[DFT-HSE06] TlIr5 (Cmmm, No. 65): DOS within ~0.2 eV of E_F = 0.688 states/eV per atom
[DFT-r2SCAN] fcc Ca, +3% strain applied along the [111] axis: DOS within ~0.2 eV of E_F = 1.159 states/eV per atom, average Fermi velocity = 4.616 10⁵ m/s, free-carrier plasma energy averaged over all directions = 4.696 eV, intraband plasma frequency ω_p (E ∥ ab) = 4.773 eV, unscreened plasma frequency along c = 4.539 eV, product of resistivity and electron mean free path, averaged over directions = 12.81 10⁻¹⁶ Ω m²
[DFT (LDA)] SnMo2P (Pmn21, No. 31), keeping the Mo2AsP lattice: DOS within ~0.2 eV of E_F = 0.563 states/eV per atom
[DFT (LDA)] Hf3TiRh2 (P4mm), -2.25% biaxial strain in the (001) plane, other dimensions held: DOS within ~0.2 eV of E_F = 0.632 states/eV per atom
[DFT (LDA)] Ni2GaZn (P63/mmc): DOS within ~0.2 eV of E_F = 0.530 states/eV per atom
[DFT-HSE06] Sb3GaN2As2 (Cmm2, No. 35): DOS within ~0.2 eV of E_F = 0.205 states/eV per atom
[optB88-vdW] TiGe (Cmcm, No. 63), keeping the ZrGe lattice: DOS within ~0.2 eV of E_F = 0.799 states/eV per atom, average Fermi velocity = 2.420 10⁵ m/s
[DFT (LDA)] ZrTe2 (R-3m), +1% biaxial strain in the (0001) plane, other dimensions held: DOS within ~0.2 eV of E_F = 0.294 states/eV per atom, average Fermi velocity = 4.276 10⁵ m/s, strain energy = 1.714 meV atom⁻¹, ⟨σ_∥⟩ (tension positive) = 0.866 GPa
[r2SCAN+rVV10] GeSi6C (P3m1, No. 156), (0001) plane strained biaxially by +1.5%, remaining dimensions unchanged: DOS within ~0.2 eV of E_F = 0.059 states/eV per atom
[r2SCAN+D3(BJ)] CdScLaMg (F-43m, No. 216), -1% strain applied along the [100] axis: DOS within ~0.2 eV of E_F = 1.108 states/eV per atom, average Fermi velocity = 2.627 10⁵ m/s, strain energy = 0.440 meV atom⁻¹, uniaxial normal stress (compression negative) = -0.569 GPa
[BLYP] Ni3SnN (Pm-3m), +3% biaxial strain in the (111) plane, other dimensions held: DOS within ~0.2 eV of E_F = 0.994 states/eV per atom, strain energy = 19.49 meV atom⁻¹, ⟨σ_∥⟩ (tension positive) = 7.720 GPa
[AM05] ScGe2 (Cmcm, No. 63), (001) plane strained biaxially by +2%, remaining dimensions unchanged: DOS within ~0.2 eV of E_F = 0.440 states/eV per atom